When the HgSnCO (11-20) surface (No. 160) (d_slab = 7.2 Å) is calculated with DFT-PBE, the average distance from each atom to its closest neighbor is 2.039 Å, the film thickness measured between the outermost atomic centers is 6.560 Å and the closest atom–atom distance is 1.954 Å.
We ran DFT-PBEsol on the (100) surface plane of tantalum molybdenum nitride (TaMoN2) (No. 44) (d_slab = 4.3 Å) and found that its average distance from each atom to its closest neighbor is 2.098 Å, its film thickness measured between the outermost atomic centers is 2.732 Å and its closest atom–atom distance is 2.069 Å.
When the rock salt hafnium(III) nitride (001) surface (d_slab = 11.3 Å) is calculated with DFT-PBE, the average distance from each atom to its closest neighbor is 2.226 Å, the film thickness measured between the outermost atomic centers is 9.236 Å and the closest atom–atom distance is 2.162 Å.
When the C49 titanium disilicide (001) surface (No. 63) (d_slab = 8.9 Å) is calculated with DFT-PBEsol, the average distance from each atom to its closest neighbor is 2.469 Å, the film thickness measured between the outermost atomic centers is 7.351 Å and the closest atom–atom distance is 2.371 Å.
We ran DFT-PBEsol on the B2 AgCd (110) surface (d_slab = 14.1 Å) and found that its average distance from each atom to its closest neighbor is 2.882 Å, its film thickness measured between the outermost atomic centers is 12.29 Å and its closest atom–atom distance is 2.873 Å.
We ran DFT-PBEsol on the (10-10) surface plane of Fe-Co-Ni-Pd compound Fe3Co3NiPd2 (No. 157) (d_slab = 15.4 Å) and found that its average distance from each atom to its closest neighbor is 2.417 Å, its film thickness measured between the outermost atomic centers is 14.36 Å and its closest atom–atom distance is 2.303 Å.
When the (0001) surface plane of W-Mo compound WMo3 (No. 166) (d_slab = 5.5 Å) is calculated with DFT-PBE, the average distance from each atom to its closest neighbor is 2.535 Å, the film thickness measured between the outermost atomic centers is 3.974 Å and the closest atom–atom distance is 2.513 Å.
When a 2D form of MoW2S3Te3 is calculated with DFT-PBE, the average distance from each atom to its closest neighbor is 2.530 Å, the thickness excluding van der Waals radii is 3.386 Å, the a-axis lattice constant is 5.833 Å, the mean interatomic distance between molybdenum and its 6 nearest neighbouring atoms is 2.585 Å and the mean interatomic distance between tungsten and its 6 nearest neighbouring atoms is 2.582 Å.
When the (11-20) surface plane of Al-Cu compound AlCu (No. 166) (d_slab = 5.5 Å) is calculated with DFT-PBEsol, the average distance from each atom to its closest neighbor is 2.476 Å, the film thickness measured between the outermost atomic centers is 4.061 Å and the closest atom–atom distance is 2.435 Å.
We ran PBE+D3(BJ) on a 2D form of Bi3SbSeTe5 (No. 8) (1 monolayer) and found that its average distance from each atom to its closest neighbor is 2.995 Å, its thickness excluding van der Waals radii is 7.628 Å, its a-axis lattice constant is 4.284 Å and its unit-cell parameter b is 7.424 Å.
We ran DFT-PBEsol on the (11-20) surface plane of scandium aluminum phosphide (ScAlP2) (No. 156) (d_slab = 4.0 Å) and found that its average distance from each atom to its closest neighbor is 2.349 Å, its film thickness measured between the outermost atomic centers is 2.271 Å and its closest atom–atom distance is 2.301 Å.
When the (010) surface plane of tantalum tungsten carbide (Ta5WC6) (No. 65) (d_slab = 20.1 Å) is calculated with DFT-PBE, the average distance from each atom to its closest neighbor is 2.184 Å, the film thickness measured between the outermost atomic centers is 18.07 Å and the closest atom–atom distance is 2.068 Å.
When a 2D form of Hf2SSe2Te (No. 6) (1 monolayer) is calculated with PBE+D3(BJ), the average distance from each atom to its closest neighbor is 2.635 Å, the thickness excluding van der Waals radii is 3.485 Å, the a-axis lattice constant is 3.734 Å and the unit-cell parameter b is 6.467 Å.
When the (001) surface plane of niobium nitride (Nb3N5) (No. 63) (d_slab = 10.3 Å) is calculated with DFT-PBE, the average distance from each atom to its closest neighbor is 1.946 Å, the film thickness measured between the outermost atomic centers is 9.150 Å and the closest atom–atom distance is 1.846 Å.
When the Al2Ge2O7 (001) surface (No. 15) (d_slab = 4.6 Å) is calculated with DFT-PBEsol, the average distance from each atom to its closest neighbor is 1.703 Å, the film thickness measured between the outermost atomic centers is 3.344 Å and the closest atom–atom distance is 1.682 Å.
When the (110) surface plane of Ni-In compound NiIn4 (No. 68) (d_slab = 10.9 Å) is calculated with DFT-PBEsol, the average distance from each atom to its closest neighbor is 2.549 Å, the film thickness measured between the outermost atomic centers is 9.076 Å and the closest atom–atom distance is 2.516 Å.
When the (10-10) surface of wurtzite GaP (P63mc) (6.6 Å film) is calculated with DFT-PBEsol, the average distance from each atom to its closest neighbor is 2.296 Å, the film thickness measured between the outermost atomic centers is 4.886 Å and the closest atom–atom distance is 2.257 Å.
We ran DFT-PBEsol on the (110) surface plane of Ru-Ni-Ga-Al compound RuNiGaAl (No. 99) (d_slab = 6.3 Å) and found that its average distance from each atom to its closest neighbor is 2.493 Å, its film thickness measured between the outermost atomic centers is 4.479 Å and its closest atom–atom distance is 2.408 Å.
When the elemental rhodium (311) surface (No. 225) (d_slab = 8.0 Å) is calculated with DFT-PBEsol, the average distance from each atom to its closest neighbor is 2.608 Å, the film thickness measured between the outermost atomic centers is 6.585 Å and the closest atom–atom distance is 2.596 Å.
When the tetragonal Bi2Pd (100) surface (d_slab = 5.0 Å) is calculated with DFT-PBE, the average distance from each atom to its closest neighbor is 2.895 Å, the film thickness measured between the outermost atomic centers is 2.992 Å and the closest atom–atom distance is 2.835 Å.
We ran DFT-PBEsol on the (10-10) surface plane of titanium tantalum carbide (TiTaC2) (No. 166) (d_slab = 3.6 Å) and found that its average distance from each atom to its closest neighbor is 2.052 Å, its film thickness measured between the outermost atomic centers is 2.311 Å and its closest atom–atom distance is 2.037 Å.
When the (11-20) surface of TiAl (P-6m2) (8.6 Å film) is calculated with DFT-PBE, the average distance from each atom to its closest neighbor is 2.742 Å, the film thickness measured between the outermost atomic centers is 7.087 Å and the closest atom–atom distance is 2.712 Å.
When the (100) surface of SrPtGe3 (I4mm) (6.7 Å film) is calculated with DFT-PBEsol, the average distance from each atom to its closest neighbor is 2.627 Å, the film thickness measured between the outermost atomic centers is 4.701 Å and the closest atom–atom distance is 2.430 Å.
We ran DFT-PBEsol on the (10-10) surface plane of Co-Cu compound CoCu (No. 164) (d_slab = 8.6 Å) and found that its average distance from each atom to its closest neighbor is 2.415 Å, its film thickness measured between the outermost atomic centers is 7.085 Å and its closest atom–atom distance is 2.350 Å.
We ran DFT-PBEsol on the (10-10) surface of MnBi (P63/mmc) (14.6 Å film) and found that its average distance from each atom to its closest neighbor is 2.778 Å, its film thickness measured between the outermost atomic centers is 13.41 Å and its closest atom–atom distance is 2.708 Å.
We ran DFT-PBEsol on the (100) surface plane of hafnium vanadium oxide (HfVO4) (No. 65) (d_slab = 13.1 Å) and found that its average distance from each atom to its closest neighbor is 1.890 Å, its film thickness measured between the outermost atomic centers is 12.85 Å and its closest atom–atom distance is 1.739 Å.
When a sheet of YCl (R-3m) (3 layers) is calculated with PBE+D3(BJ), the average distance from each atom to its closest neighbor is 2.762 Å, the thickness excluding van der Waals radii is 25.06 Å and the mean interlayer distance is 9.350 Å.
We ran PBE+D3(BJ) on a 2D form of KYF2I2 (No. 160) (1 monolayer) and found that its average distance from each atom to its closest neighbor is 2.638 Å, its thickness excluding van der Waals radii is 8.137 Å and its a-axis lattice constant is 4.076 Å.
We ran DFT-PBEsol on the (100) surface of HfZrSe4 (I-4m2) (5.3 Å film) and found that its average distance from each atom to its closest neighbor is 2.528 Å, its film thickness measured between the outermost atomic centers is 3.378 Å and its closest atom–atom distance is 2.471 Å.
When a sheet of TaSnSe4 (P2/m) (1 layer) is calculated with PBE+D3(BJ), the average distance from each atom to its closest neighbor is 2.625 Å, the thickness excluding van der Waals radii is 3.143 Å, the a-axis lattice constant is 3.646 Å and the unit-cell parameter b is 6.754 Å.
We ran DFT-PBE on the (110) surface of CoNiAl2 (P4/mmm) (8.2 Å film) and found that its average distance from each atom to its closest neighbor is 2.439 Å, its film thickness measured between the outermost atomic centers is 6.295 Å and its closest atom–atom distance is 2.391 Å.
We ran DFT-PBE on the Ni2GeSi (010) surface (No. 26) (d_slab = 5.7 Å) and found that its average distance from each atom to its closest neighbor is 2.286 Å, its film thickness measured between the outermost atomic centers is 4.290 Å and its closest atom–atom distance is 2.238 Å.